Calculated properties

| Formula | Space group | Case | Theory | Remark | Result |
|---|---|---|---|---|---|
| MnNiTiO₄ | Imma, no. 74 | - | DFT-PBEsol | not the ground state | D(E) averaged from about 0.4 eV below to about 0.4 eV above EF 0.438 states/eV per atom; spin polarisation near the Fermi level -5.29 %; highest spin magnetic moment among all atomic sites 4.184 μB; mixing enthalpy with respect to Fd-3m Ni₂TiO₄ and Fd-3m Mn₂TiO₄ -3.37 meV per atom |
| Zn₂C | Pnnm, no. 58 | platinum atom occupying a zinc lattice site (PtZn), sublattice concentration 1/16 | DFT (r2SCAN) | - | D(E) averaged from about 0.4 eV below to about 0.4 eV above EF 0.131 states/eV per atom |